{"formula": "monoclinic Ga7P6As", "sg": "Cm", "xc": "r2SCAN+D3(BJ)-ATM", "enthalpy of formation [eV per atom]": -0.51}